Simulation summary

1. Br5 I3 Pb2 Sn2, 2D form: HSEsol (remark: doubtful: it includes the strain energy of another functional's geometry) energy of mixing from PbSnBr4 and PbSnI4 as such sheets 0.284 meV/atom
2. Pb2Sn2I7Br, sheet: HSEsol (remark: doubtful: it includes the strain energy of another functional's geometry) energy of mixing from PbSnBr4 and PbSnI4 as such sheets 1.704 meV/atom